Simulation summary

Compound	Space group	Theory	Renormalized Coulomb parameter μ* at a phonon frequency of 25 meV
ReTc3	Pm-3m, cubic	a calculation of the electrons' pair interaction (RPA screening on LDA's bands, with Morel-Anderson retardation)	0.12
InPb3	Pm-3m	a calculation of the electrons' pair interaction (RPA screening on LDA's bands, with Morel-Anderson retardation)	0.10
LiPdTl2	Fm-3m, cubic	a calculation of the electrons' pair interaction (RPA screening on LDA's bands, with Morel-Anderson retardation)	0.08